Formula	Case	Method	Remark	Classical capture barrier from the configuration-coordinate curves (hole capture at charge -1) [eV]	Marcus capture barrier (hole capture at charge -1) [eV]
m-hafnium oxide	N(O), O site in a shell of 4 Hf, mean radius 2.20 Å, charge states 0 and -1 with net moments of 1 μB and 0 μB respectively, the 0 state being metastable	HISS	one charge is never the lowest (negative U); the host also self-traps holes; such barriers missed their lab check, and real ones can be far lower	0.18	0.10